Computed values

[DFT-PBEsol] AlAgGeSe4 (I-4, no. 82): C33 = 53.63 GPa, C44 = 27.92 GPa, Poisson's ratio (Hill) = 0.274, polycrystalline longitudinal elastic wave velocity vl = 3.497 km s⁻¹, transverse acoustic velocity vT in polycrystalline form = 1.951 km s⁻¹, ΘD (elastic) = 223.2 K
[DFT-PBEsol] Nb3Ti5 (P4/mmm, no. 123): C33 = 163.3 GPa, C44 = 15.59 GPa, Poisson's ratio (Hill) = 0.422, polycrystalline longitudinal elastic wave velocity vl = 5.055 km s⁻¹, transverse acoustic velocity vT in polycrystalline form = 1.855 km s⁻¹, ΘD (elastic) = 244.7 K
[DFT-r2SCAN] Zn2CuZr3 (P4/mmm, no. 123): C33 = 136.0 GPa, C44 = 53.80 GPa, direction-averaged Drude plasma frequency = 3.290 eV, in-plane Drude plasma frequency = 3.305 eV, ωp ∥ c = 3.260 eV, direction-averaged ρλ = 14.45 10⁻¹⁶ Ω m²
[rVV10] Sn3TeS3Se2 (P3m1, no. 156): C33 = 32.28 GPa, C44 = 7.88 GPa, Poisson's ratio (Hill) = 0.317